cyclo[C(CH(CH$_{3}$)$_{2}$)CH$_{2}$CH$_{2}$CH(CH$_{3}$)CH$_{2}$CH$_{2}$](ads) → cyclo[C(CH(CH$_{3}$)$_{2}$)CH$_{2}$CH$_{2}$CH(CH$_{3}$)CH$_{2}$CH](ads) + H(ads) on Ru(10$\bar{1}$1) | r²SCAN+rVV10//rev-vdW-DF2 (remark: not checked against measurements) | reaction energy for separately adsorbed reactants and products: -0.80 eV
dissociation of adsorbed CH$_{3}$NH$_{2}$ into adsorbed CH$_{3}$NH and H on Mo(111) | optB88-vdW//rev-vdW-DF2 (remark: not checked against measurements) | reaction energy for separately adsorbed reactants and products: -0.68 eV